DFT results

| Formula | Space group | System | Functional | Remark | Result | expt. |
|---|---|---|---|---|---|---|
| La2RuAlO6 | P4/mmm | at 3 GPa | DFT-PBEsol | - | unit cell dimension a 3.839 Å; c-axis length 7.663 Å; density 7.380 g/cm3; average nearest-neighbor distance 2.049 Å; average nearest-neighbor distance at the 6-coordinate Ru site 1.945 Å | - |
| manganous sulfide | Fm-3m | - | DFT-PBEsol | not the ground state | unit cell dimension a 4.963 Å; density 4.728 g/cm3; average nearest-neighbor distance 2.481 Å | a = 5.223 Å (rock salt, 298 K, X-ray diffraction), density 4 g/cm³ |
| B4N3P | Cm | -0.75% biaxial strain in the (001) plane | DFT-PBEsol | - | unit cell dimension a 10.14 Å; lattice parameter b 2.684 Å; c-axis length 4.752 Å; density 3.356 g/cm3; average nearest-neighbor distance 1.618 Å; shortest center-to-vertex distance in the P coordination polyhedron 1.794 Å | - |
| CuCo2AlO4 | C2/m | +1.5% biaxial strain in the (001) plane | DFT-PBEsol | - | unit cell dimension a 11.68 Å; lattice parameter b 2.880 Å; c-axis length 4.825 Å; density 5.647 g/cm3; average nearest-neighbor distance 1.889 Å; shortest center-to-vertex distance in the Al coordination polyhedron 1.884 Å | - |
| ordered In<sub>0.5</sub>Ga<sub>0.5</sub>As | P3m1 | +1.5% isotropic strain within the (11-20) plane | DFT-PBE | - | unit cell dimension a 4.248 Å; c-axis length 14.11 Å; density 5.097 g/cm3; average nearest-neighbor distance 2.577 Å; shortest center-to-vertex distance in the As coordination polyhedron 2.530 Å; largest As–ligand distance in the first coordination shell 2.707 Å | - |
| GeN<sub>4</sub>Si<sub>2</sub> | Pm | -2% uniaxial strain parallel to [001] | DFT-PBE | - | unit cell dimension a 7.819 Å; lattice parameter b 2.993 Å; c-axis length 7.656 Å; density 3.920 g/cm3; average nearest-neighbor distance 1.758 Å; shortest center-to-vertex distance in the Si coordination polyhedron 1.719 Å | - |
| AlO<sub>6</sub>ScY<sub>2</sub> | P-6m2 | +1% isotropic strain within the (0001) plane | DFT-PBEsol | - | unit cell dimension a 3.545 Å; c-axis length 11.60 Å; density 4.549 g/cm3; average nearest-neighbor distance 2.010 Å; shortest center-to-vertex distance in the Sc coordination polyhedron 2.046 Å; largest Sc–ligand distance in the first coordination shell 2.047 Å | - |
| Ge<sub>2</sub>Ni<sub>3</sub>PdSi<sub>2</sub> | Pm | -1% isotropic strain within the (001) plane | DFT-PBE | - | unit cell dimension a 5.340 Å; lattice parameter b 3.411 Å; c-axis length 5.989 Å; density 7.367 g/cm3; average nearest-neighbor distance 2.346 Å; shortest center-to-vertex distance in the Ge coordination polyhedron 2.320 Å | - |
| Pb<sub>3</sub>Se<sub>2</sub>Te | C2/m | -1% isotropic strain within the (001) plane | DFT (LDA) | - | unit cell dimension a 18.80 Å; lattice parameter b 4.309 Å; c-axis length 8.758 Å; density 8.705 g/cm3; average nearest-neighbor distance 3.022 Å; shortest center-to-vertex distance in the Te coordination polyhedron 3.115 Å | - |
| titanium(IV) oxide | P6<sub>2</sub>22 | -4.5% isotropic strain within the (11-20) plane | DFT-PBEsol | - | unit cell dimension a 5.609 Å; c-axis length 5.992 Å; density 2.324 g/cm3; average nearest-neighbor distance 1.795 Å; shortest center-to-vertex distance in the O coordination polyhedron 1.789 Å; largest O–ligand distance in the first coordination shell 1.810 Å | unstrained TiO2 (phase not stated): density 4.25 g/cm³ (theoretical density) |
| Au<sub>4</sub>Li<sub>12</sub>O<sub>11</sub>S | Amm2 | - | DFT-PBEsol | - | unit cell dimension a 3.665 Å; lattice parameter b 12.96 Å; c-axis length 13.09 Å; density 5.763 g/cm3; average nearest-neighbor distance 1.947 Å | - |
| InGaSeTe | Ima2 | +0.75% biaxial strain in the (001) plane | DFT-PBE | - | unit cell dimension a 6.640 Å; lattice parameter b 8.505 Å; c-axis length 8.346 Å; density 5.512 g/cm3; average nearest-neighbor distance 2.736 Å; shortest center-to-vertex distance in the Te coordination polyhedron 2.682 Å | - |